First-principles data

formula  space group  system  theory  result
Sn3Ge2C3  R3m  -  HSEsol  computed band gap 0.0 eV
Ti2InAl  P4/mmm  (110) slab, film 8.1 angstroms in thickness  MACE-MPA-0 (machine-learned potential)  surface energy 1.4 J/m²